Simulation summary

According to rev-vdW-DF2 on r2SCAN+rVV10 geometries, the reaction Si-O + H2O → Si-OH + H-O of one molecule with one Si-O bond in a-SiOCN containing 11 at.% H (Si40O40N18C10H14 cell) (at one 1.67 Å bond selected for a low product energy, attacked Si coordinated by 3 O and 1 C, leaving O by 2 Si, Si–O–Si angle 172°) (remark: not checked against measurements; the glass is a bond-switching model) has an E(pre-reaction complex) − E(empty glass) − E(free molecule) of -0.58 eV.
According to r2SCAN+rVV10, the reaction Ti-O + HF → Ti-F + H-O of one molecule with one Ti-O bond in TiO2 glass (at one 1.88 Å bond picked for a low transition state, with the attacked Ti bonded to 6 O, and the leaving O to 3 Ti at angles of 94° and 131° to the bond, before the molecule comes) (remark: a learned potential made the glass) has a net charge on the attacked Ti by Bader partitioning of 2.30 e and a Bader effective charge of the departing O atom of -1.18 e.
At the ωB97M-V/C-PCM//B3LYP-D4 level, the aqueous cleavage of the Ge-F bond of [GeF5-F]²⁻ by OH⁻ (3 additional explicit water molecules, 1 M etchant, dissociative pathway) (remark: this method missed its lab check; no saddle was found, so a constrained structure stands in for it; continuum solvation is poor at so high a charge) shows a Gibbs energy of the first transition state relative to the separated reactants (Ge-F breaks, 25 °C) of 156.3 kJ/mol and a Gibbs free energy of TS2 (Ge–O bond formation with H transfer) relative to the separated reactants at 25 °C of 148.8 kJ mol⁻¹.
According to B2GP-PLYP-D3(BJ)//ωB97X-D3(BJ), the gas-phase reaction e + ReO(OH) → OH⁺ + ReO + 2e (remark: not checked against measurements; a ground state's spin is unsure; lacks the spin-orbit correction) has a thermochemical threshold at 0 K of 18.03 eV.
According to HSE06-D3(BJ)//r2SCAN+rVV10, the reaction In* + 3 HCl(g) + 2 CH3CN(g) → In vacancy holding 3 H + InCl3(CH3CN)2(g) at a top In atom (originally bonded to 5 O) on bare bixbyite-type In2O3(111) (cell area 1.78 nm²) (remark: not checked against measurements) has a net reaction energy per atom removed of -2.82 eV.
According to r2SCAN+rVV10, the etch step (*Si)2(*SiF)Si• + CH3Cl(g) → (*Si)2(*SiF)SiCl + CH3(g) (the dangling bond taking Cl from CH3Cl) on F-terminated Si(100)-(2×1) (one F per dimer atom) (in-plane cell area of 1.18 nm²) has a change in outward dipole moment per cell from the initial surface to the transition state of 0.39 e Å, a Hirshfeld atomic charge q(Si) of the reacting atom at the TS of 0.05 e, a Hirshfeld atomic charge q(C) of the reacting atom at the TS of -0.06 e, a Hirshfeld atomic charge q(Cl) of the reacting atom at the TS of -0.03 e and a change in perpendicular dipole moment per cell from the starting surface to the end of the step (positive towards the vacuum, any evolved gas removed) of -0.06 e Å.
According to LAK on r2SCAN geometries, an O atom (neighbours Ga at 1.84 Å (which has 4 O), Ga at 1.86 Å (3 O), Zn at 2.02 Å (4 O); 3.1 Å from the defect) at an O vacancy (charge +1; the missing O was bonded to 2 Ga and 1 Zn; nearest metals Ga at 1.7 Å, Ga at 2.9 Å, Zn at 3.0 Å, Ga at 3.0 Å and Ga at 3.7 Å) in amorphous ternary oxide containing gallium and zinc in a mole ratio of 1 to 1 (remark: a learned potential made the glass; this form is never the stable one in HSE06) has a local s spin magnetization inside the PAW sphere of 0.008 electrons and an α minus β p-electron population in the atom's PAW sphere of 0.056 electrons.
According to r2SCAN+rVV10, tetrakis(tert-butoxo)hafnium adsorbed on a full inhibitor layer of acetic acid (bound by AcOH + OH* → C2H3O2* + H2O; 3.4 per nm²), less one molecule per cell, on amorphous SiO2 with 4.1 OH/nm² (supercell area of 1.45 nm²) (remark: not checked against measurements; one patch of a glass that a learned potential made; the slab has a lower form) has a molecular adsorption energy (negative if bound) of -1.13 eV.